First-principles data

Task: estimate the r2SCAN result for Pt₂Rh₉Co [No. 123].
Answer: DOS at EF 1.19 per eV per atom

Q: What does r2SCAN give for Hf2PtZn [Amm2]?
A: The imaginary part of the interband dielectric function at 0.5 eV is 46, the imaginary part of the interband dielectric function at 0.75 eV is 43, the imaginary part of the interband dielectric function at 1 eV is 42, the imaginary part of the interband dielectric function at 1.25 eV is 27, the imaginary part of the interband dielectric function at 1.5 eV is 26 and the imaginary part of the interband dielectric function at 2 eV is 22.

Q: What does r2SCAN give for Pt₂W [No. 63]?
A: The second-order elastic constant C11 is 552 GPa, the second-order elastic constant C12 is 209 GPa, the second-order elastic constant C13 is 191 GPa, the second-order elastic constant C22 is 523 GPa, the second-order elastic constant C23 is 204 GPa and the second-order elastic constant C33 is 547 GPa.

Q: What does r2SCAN give for NaAcCr2O8 [I-4m2]?
A: The average atomic basin volume of sodium from Bader analysis is 9.0 Å^3, the average atomic basin volume of chromium from Bader analysis is 7.1 Å^3, the average atomic basin volume of actinium from Bader analysis is 21.1 Å^3 and the average atomic basin volume of oxygen from Bader analysis is 17.5 Å^3.

Task: estimate the r2SCAN+rVV10 shifted to the HSE06 gap result for C₂₁H₄₈N₃NaZn [No. 1].
Answer: direct absorption onset at α = 1 μm⁻¹ 4.06 eV, theoretical absorption onset energy minus bandgap 0.05 eV, direct absorption onset at α = 10 μm⁻¹ 5.56 eV, α_direct at λ = 589 nm 0.00 per μm and ideal solar conversion efficiency of a 0.5 micron thick PV cell without phonon-assisted absorption 0.0 %

Q: What does r2SCAN give for SrNiRhP2 [I-4m2]?
A: The unscreened plasma energy of the conduction electrons is 4.58 eV, the minimum Drude plasma frequency over polarization directions is 3.28 eV, the lowest plasmon excitation energy is 16.30 eV, the −Re(ε)/Im(ε) at a wavelength of 633 nm is 0.33, the solar energy absorption of an opaque layer is 45 % and the T_vis of a 10 nm film is 50 %.

Q: What does r2SCAN+U give for U₂Gd₃O₁₀ [No. 8]?
A: The first-neighbor distance r(U–O) is 2.14 Å and the first-neighbor distance r(Gd–O) is 2.34 Å.

Q: What does r2SCAN give for Li3Pm2YS6 [C2/m]?
A: The electron effective mass along [010] is 0.46 m₀, the me* along a is 0.46 m₀ and the effective electron mass along c* is 0.54 m₀.

Task: estimate the r2SCAN+U result for PdCrF6 [P-1].
Answer: bulk/shear modulus ratio 1.52, longitudinal speed of sound 4.46 km/s, speed of sound (transverse waves) 2.64 km/s, average sound velocity 2.93 km/s, ΘD 381 K and κph,min 1.0 W/m·K

Task: estimate the r2SCAN result for Fe₃Mn [No. 225].
Answer: average atomic basin volume of manganese from Bader analysis 11.9 Å^3 and average atomic basin volume of iron from Bader analysis 12.7 Å^3

Task: estimate the r2SCAN result for Mg₂YCa [No. 225].
Answer: average atomic basin volume of calcium from Bader analysis 16.7 Å^3, average atomic basin volume of yttrium from Bader analysis 27.9 Å^3 and average atomic basin volume of magnesium from Bader analysis 36.2 Å^3

Task: estimate the r2SCAN result for InAuCu₂S₄ [No. 121].
Answer: In quadrupolar coupling magnitude 89.3 MHz, highest In NQR frequency 14.9 MHz, Vzz(S) -4.21 ×10²¹ V/m², electric field gradient asymmetry η at the sulfur nucleus 0.38, S quadrupolar coupling magnitude 7.07 MHz and highest S NQR frequency 3.62 MHz